Simulation summary

Crystal  Space group  Method  Volume per atom [Å³/atom]
ordered Cd0.25Zn0.75Se0.5Te0.5  Pm, #6  MACE-MPA-0+D3(BJ) (machine-learned potential)  26.9